{"compound": "an O vacancy with added F near the interface of amorphous SiO2 on amorphous InGaZnO4", "system": "3.3 Å into the amorphous InGaZnO4 from interface 1", "method": "HISS", "remark": "one site in one model; includes a wider rearrangement of the stack; a lower structure may be missing; not checked against measurements", "binding energy (positive if bound) relative to a free F atom (Fermi level at the VBM of amorphous InGaZnO4) [eV]": 1.67, "binding energy (positive if bound) relative to a free F atom (Fermi level at mid-gap of amorphous InGaZnO4) [eV]": 3.45}